First-principles data

Within DFT-PBEsol, Rb2VF4 [I4/mmm] (+0.5% biaxial strain in the (001) plane) is found to have a maximum zone-centre phonon frequency ω_max of the modelled cell of 482.8 cm-1, a largest atomic spin magnetic moment of 2.323 μB, a strain energy E_s of 0.308 meV atom⁻¹ and a direction-averaged in-plane stress σ_ip (positive for tension) of 0.583 GPa.